Calculated properties

Calculations on Mg12RhIn3 (#123) with vdW-DF-cx yield a density of states within about 0.4 eV of the Fermi energy of 0.431 states/eV per atom.
Calculations on Ra2CaSeO6 (#225) with DFT-r2SCAN yield a CBM effective mass of 0.47 m₀.
With DFT-HSE06, we obtain for Ca substituting for Pt in fluorite-type PtSn2 (Fm-3m) (1 in 8) (remark: doubtful) a substitution energy E_sub of 3.12 eV.
With DFT-r2SCAN, we obtain for antimony at the germanium position (Sb_Ge) (5-fold site) in Na2Cu3Ge4O12 (#2) (sublattice concentration 1/8) (remark: not the ground state; doubtful) a total magnetic moment per cell of 5 Bohr magnetons.
Calculations on Al5GaP2As4 (C2) with DFT-r2SCAN yield a crystal density of 4.444 g/cc, a mean NN distance of 2.554 Å, an a of 6.360 Å, a b of 11.14 Å, a lattice constant c of 6.353 Å and a β angle of the conventional unit cell of 109.9 degrees.
Calculations on MgCo6SbAs3 (#187) with DFT-PBEsol yield a density of states within about 0.4 eV of the Fermi energy of 0.721 states/eV per atom, a spin polarization ratio near the Fermi energy of -5.11 % and a maximum site-projected spin moment of 0.228 Bohr magnetons.
With BEEF-vdW, we obtain for a neutral molybdenum antisite on the aluminum site (Mo_Al) in Ti3MoAl2 (#164) (54-atom supercell, elemental reference states) (remark: doubtful: it includes the strain energy of another functional's geometry) a defect formation energy of 0.41 eV.
With DFT-PBEsol, we obtain for lithium at the molybdenum position (Li_Mo) in MoP2 (#36) (sublattice concentration 1/12) a substitution energy E_sub of 2.35 eV.
With DFT-HSE06, we obtain for indium at the molybdenum position (In_Mo) (site 1 of 2) in Mo2VSnS8 (#156) (sublattice concentration 1/6) a density of states within about 0.4 eV of the Fermi energy of 0.138 states/eV per atom, a spin polarization ratio near the Fermi energy of -6.55 % and a maximum site-projected spin moment of 1.203 Bohr magnetons.
With DFT-r2SCAN, we obtain for NiAu6Cu5(001) surface (#71) (17.9 Å thick film) a γ_surf of 1.27 J m-2.
Calculations on indium at the lead position (In_Pb) in Rb4PbBr6 (#167) (sublattice concentration 1/4) with PBE0 yield a calculated largest energy gap near the Fermi level of 2.086 eV, a calculated E_LUMO − E_HOMO of 1.673 eV, a total magnetic moment per cell of 1 Bohr magnetons and a maximum site-projected spin moment of 0.406 Bohr magnetons.
With optB88-vdW, we obtain for In2Al3P5(11-20) surface (#160) (6.0 Å thick film) a calculated minimum direct band gap of 0.732 eV.